Calculated properties

Ca2Cu4Zn3Al (P-4m2, #115), Cu_Zn^{×} defect (5-fold site), 30-atom simulation cell / vdW-DF-C09 / density of states N(E) averaged over approximately E_F ± 0.4 eV 0.438 states/eV per atom
Ca2Cu7Al3 (P2/m, #10), Hg_Al defect (next to 2 Al and 6 Cu), site fraction 1/6 / GGA-PBEsol / density of states N(E) averaged over approximately E_F ± 0.4 eV 0.439 states/eV per atom
Zr2W2C3 (R-3m), Fe substituting for W, 1 in 8 / GGA-PBEsol / density of states N(E) averaged over approximately E_F ± 0.4 eV 0.346 states/eV per atom / spin polarisation in the vicinity of the Fermi level -3.07 % / cell spin magnetic moment 1.711 Bohr magnetons / largest local spin magnetic moment μ_spin 1.453 Bohr magnetons
Sn4Si4C3Ge5 (P1), Ga substituting for Si (site 1 of 4), 1 in 8 / HSE03 / density of states N(E) averaged over approximately E_F ± 0.4 eV 0.074 states/eV per atom
MgPt3 (Pm-3m), neutral Pt vacancy, 32-atom cell / GGA-PBEsol / density of states N(E) averaged over approximately E_F ± 0.4 eV 0.769 states/eV per atom
PtPd2Te4Se2 (Cm, #8), S_Se defect (next to 3 Pd), site fraction 1/6 / r²SCAN (remark: doubtful: the average over energy may be far from the value at the Fermi level itself, and can even change the other way) / density of states N(E) averaged over approximately E_F ± 0.4 eV 0.365 states/eV per atom
BaPdAgZn (R3m, #160) / HSE / density of states N(E) averaged over approximately E_F ± 0.4 eV 0.346 states/eV per atom
Ba5As2 (P-1, #2), V_Ba^{×} defect (3-fold site), 28-atom simulation cell / HSE / density of states N(E) averaged over approximately E_F ± 0.4 eV 0.705 states/eV per atom
YB6 (Pm-3m, #221) / r2SCAN+rVV10 / density of states N(E) averaged over approximately E_F ± 0.4 eV 0.120 states/eV per atom
Ta3Sn (Pm-3n) / SG4 / density of states N(E) averaged over approximately E_F ± 0.4 eV 1.002 states/eV per atom
Pd5Se8 (I-4m2, #119), Pd_Se^{×} defect (3-fold site), 26-atom simulation cell / r2SCAN+SOC / density of states N(E) averaged over approximately E_F ± 0.4 eV 0.436 states/eV per atom
ThCd2 (P6/mmm, #191), In_Cd defect, 16.7% In substitution / M06-SX / density of states N(E) averaged over approximately E_F ± 0.4 eV 0.547 states/eV per atom
Sr3Fe2CoO9 (P-3m1, #164) / SOGGA / density of states N(E) averaged over approximately E_F ± 0.4 eV 0.349 states/eV per atom / spin polarisation in the vicinity of the Fermi level -52.18 % / largest local spin magnetic moment μ_spin 2.668 Bohr magnetons
W2Mo13 (P-1, #2), V_Mo^{×} defect (site 5 of 7), 30-atom simulation cell / GGA-PBEsol / density of states N(E) averaged over approximately E_F ± 0.4 eV 0.648 states/eV per atom
CrNiP (P-62m) / HSE / density of states N(E) averaged over approximately E_F ± 0.4 eV 0.196 states/eV per atom / spin polarisation in the vicinity of the Fermi level 25.26 % / largest local spin magnetic moment μ_spin 3.112 Bohr magnetons
Ir3Co (Pmmm) / optB86b-vdW / density of states N(E) averaged over approximately E_F ± 0.4 eV 1.143 states/eV per atom / spin polarisation in the vicinity of the Fermi level -5.85 % / largest local spin magnetic moment μ_spin 1.113 Bohr magnetons
La6TaO12 (R-3, #148), Cu_i^{×} defect, 38-atom simulation cell / GGA-PBEsol / density of states N(E) averaged over approximately E_F ± 0.4 eV 0.036 states/eV per atom / spin polarisation in the vicinity of the Fermi level -2.74 % / cell spin magnetic moment 1 Bohr magnetons / largest local spin magnetic moment μ_spin 0.468 Bohr magnetons
SmMn6Ge6 (P6/mmm), Al substituting for Ge (site 2 of 3), 1 in 18 / GGA-PBEsol / density of states N(E) averaged over approximately E_F ± 0.4 eV 1.171 states/eV per atom / largest local spin magnetic moment μ_spin 5.233 Bohr magnetons
BaPd6Ge4 (P-6m2, #187), Sn_Ge defect (9-fold site), site fraction 1/12 / r2SCAN+rVV10 / density of states N(E) averaged over approximately E_F ± 0.4 eV 0.410 states/eV per atom
ordered NbMo0.5W0.5O5 (P-4m2, #115) / MS0 / density of states N(E) averaged over approximately E_F ± 0.4 eV 0.298 states/eV per atom / mixing enthalpy with respect to P4/nmm NbMoO5 and P4/nmm NbWO5 -3.061 meV/atom
ordered Hf0.5Ti0.5MoN (Pm, #6), Hf_i^{×} defect, 24-atom simulation cell / HISS (remark: doubtful: the average over energy may be far from the value at the Fermi level itself, and can even change the other way) / density of states N(E) averaged over approximately E_F ± 0.4 eV 0.292 states/eV per atom
ordered W0.5Mo0.5Ge0.5Si1.5 (P4mm, #99) / r2SCAN+rVV10 / density of states N(E) averaged over approximately E_F ± 0.4 eV 0.117 states/eV per atom
Mg2Ti4CN (P-3m1, #164), B_C defect, site fraction 1/4 / GGA-PBEsol / density of states N(E) averaged over approximately E_F ± 0.4 eV 0.738 states/eV per atom
Y7Pt3 (P63mc, #186), C_i^{×} defect, 40-atom simulation cell / HSE03 / density of states N(E) averaged over approximately E_F ± 0.4 eV 1.130 states/eV per atom